Computed values

| crystal | space group | case | theory | theoretical E_gap [eV] |
|---|---|---|---|---|
| AgScSe₂ | I4̄2d | in the AgInSe₂ lattice | DFT-HSE06 | 2.64 |
| Sr₆SnSiNF | F4̄3m | - | GW (G₀W₀@r²SCAN) | 0.45 |